First-principles data

With r2SCAN+U, we obtain for ZnV3O8 in #45 a fully spin-polarised energy range at the top of the valence band of 1.36 eV and a spin splitting between the conduction band edges of 0.10 eV.
With r2SCAN+U, we obtain for BaCoCr2O8 in #12 a fully spin-polarised energy range at the top of the valence band of 0.65 eV and a spin splitting between the conduction band edges of 0.33 eV.
With r2SCAN+U, we obtain for NaV3(SO4)2(OH)6 in #166 a fully spin-polarised energy range at the top of the valence band of 1.97 eV and a spin splitting between the conduction band edges of 1.34 eV.
With r2SCAN+U, we obtain for MgCrF5 in #14 a fully spin-polarised energy range at the top of the valence band of 2.00 eV and a spin splitting between the conduction band edges of 1.28 eV.